## rhombohedral Zr$_6$SbN (No. 148)
r2SCAN results
calculated E$_g$ (with SOC): 0.00 eV

## rhombohedral BaPt$_2$Zn (No. 166)
r2SCAN results
calculated E$_g$ (with SOC): 0.00 eV

## monoclinic PbMn$_5$Br$_{12}$ (No. 12)
HSE06 results
calculated E$_g$ (with SOC): 3.84 eV

## monoclinic Mg$_2$Au$_3$Ga$_2$ (No. 12)
r2SCAN results
calculated E$_g$ (with SOC): 0.00 eV

## orthorhombic Gd$_2$YMg$_3$AgAu$_2$ (No. 38)
r2SCAN results
calculated E$_g$ (with SOC): 0.00 eV

## orthorhombic V$_3$Ru$_3$Ir$_2$ (No. 47)
r2SCAN results
calculated E$_g$ (with SOC): 0.00 eV

## monoclinic Ag$_6$TeS$_2$ (No. 12)
r²SCAN+rVV10 results
calculated E$_g$ (with SOC): 0.00 eV

## orthorhombic Ba$_2$PtAs$_3$ (No. 69)
HSE06 results
calculated E$_g$ (with SOC): 0.00 eV

## tetragonal Y$_3$UN$_4$ (No. 139)
r2SCAN results
calculated E$_g$ (with SOC): 0.00 eV

## trigonal WFeP$_8$ (No. 163)
r2SCAN results
calculated E$_g$ (with SOC): 0.00 eV

## monoclinic CsBiCuTe$_3$ (No. 11)
r²SCAN+rVV10 results
calculated E$_g$ (with SOC): 0.00 eV

## tetragonal YPt$_5$As (No. 123)
HSE06 results
calculated E$_g$ (with SOC): 0.00 eV

## Hg5InI (Imm2)
HSE06 results
calculated E$_g$ (with SOC): 0.00 eV

## Y4PtAl (F-43m)
r2SCAN results
calculated E$_g$ (with SOC): 0.00 eV

## triclinic Hg$_4$InBr (No. 2)
HSE06 results
calculated E$_g$ (with SOC): 0.00 eV

## cubic Dy$_3$SnC (No. 221)
r2SCAN results
remark: 4f levels left out
calculated E$_g$ (with SOC): 0.00 eV